Simulation summary

At the r²SCAN+U level, BaCoO5Pu [C2/c] shows an electron density of states mass of 3.5 m_e, an effective density of conduction states at 300 K of 1.7e+20 per cm³, a distance to the next conduction band of its spin of 0.07 eV, a distance to the conduction bottom of the other spin of 0.69 eV, a hole mass of 8.2 m_e and a hole density of states mass of 7.6 m_e.
At the r2SCAN meta-GGA level, La2Pt2Zn [P4/mbm] shows an interband ε2 (0.5 eV) of 76, an interband ε2 (0.75 eV) of 42, an interband ε2 (1 eV) of 27, an interband ε2 (1.25 eV) of 19, an interband ε2 (1.5 eV) of 25 and an interband ε2 (2 eV) of 13.
At the r²SCAN+U level, Sr12Fe8O27 [P-1] shows an elastic constant (C45) of 0.0 GPa, an elastic constant (C46) of 0.0 GPa and an elastic constant (C56) of -0.1 GPa.
At the r²SCAN+rVV10 level, Ba4Sb4Se11 [Pnnm] shows an electrons per atom (filled shells, Ba 5p) of 6.0, a band centre from the valence band top (filled shells, Ba 5p) of -12.70 eV, an electrons per atom (filled shells, Sb 5s) of 1.8, a band centre from the valence band top (filled shells, Sb 5s) of -8.52 eV, an electrons per atom (filled shells, Sb 5p) of 2.6 and an electrons per atom (filled shells, Se 4p) of 4.8.
According to r²SCAN+rVV10, C2H2BNF4 [P21] has a mean Bader basin volume (C) of 7.6 Å³, a mean Bader basin volume (H) of 5.2 Å³, a mean Bader basin volume (B) of 1.1 Å³, a mean Bader basin volume (N) of 16.9 Å³ and a mean Bader basin volume (F) of 15.4 Å³.
At the r2SCAN meta-GGA level, In3PtTi12 [P4/mmm] shows a mean Bader charge (Ti) of 0.66 e, a mean Bader charge (Pt) of -2.83 e and a mean Bader charge (In) of -1.71 e.
At the r²SCAN+U level, Mg6MnO8V [P4/mmm] shows a hole mass (in the ab plane) of 3.1 m_e.
According to r2SCAN meta-GGA, CrO12Rb2Te3 [R-3m] has a magnetic moment of 0.00 μB per atom.
According to r2SCAN meta-GGA, InPd2Y2 [P4/mbm] has an elastic constant (C11) of 133 GPa, an elastic constant (C12) of 74.1 GPa, an elastic constant (C13) of 73.6 GPa, an elastic constant (C33) of 121 GPa, an elastic constant (C44) of 43.1 GPa and an elastic constant (C66) of 40.8 GPa.
At the r2SCAN meta-GGA level, Ca2O8Sn3 [P63mc] shows a r2SCAN gap without the coupling of 2.84 eV.
At the r²SCAN+rVV10 level, C10H4Cl2N2S [P-1] shows an electrons per atom (filled shells, S 3p) of 3.2, a band centre from the valence band top (filled shells, S 3p) of -4.57 eV, an electrons per atom (filled shells, Cl 3p) of 5.0 and a band centre from the valence band top (filled shells, Cl 3p) of -4.09 eV.
At the r2SCAN meta-GGA level, Bi2IrO8Y [Cmmm] shows a plasma frequency of 1.43 eV, a rms Fermi velocity of 2.32 ×10⁵ m/s, a resistivity times mean free path of 59.7 ×10⁻¹⁶ Ω m², a lowest plasma frequency of 1.14 eV, a highest plasma frequency of 1.70 eV and a resistivity times mean free path along best axis of 41.8 ×10⁻¹⁶ Ω m².
At the r2SCAN meta-GGA level, Ca3CuGa3 [C2/m] shows a states at the Fermi level of 0.64 per eV per atom.
According to r²SCAN+rVV10 shifted to the HSE06 gap, C13H16N4O5 [Cc] has a refractive index at long wavelengths of 1.77, an electronic permittivity of 3.12, a refractive index at 589 nm of 1.81, a birefringence at long wavelengths of 0.319, a birefringence at 589 nm of 0.362 and a Abbe number of 23.
At the r2SCAN meta-GGA level, B6As [R-3m] shows a hole mass (in the ab plane) of 0.98 m_e and a hole mass (along c) of 0.49 m_e.
According to r2SCAN meta-GGA, Al2Ga3La3 [Cmcm] has a plasma frequency of 1.88 eV, a rms Fermi velocity of 2.94 ×10⁵ m/s, a resistivity times mean free path of 43.4 ×10⁻¹⁶ Ω m², a lowest plasma frequency of 1.13 eV, a highest plasma frequency of 2.24 eV and a resistivity times mean free path along best axis of 32.9 ×10⁻¹⁶ Ω m².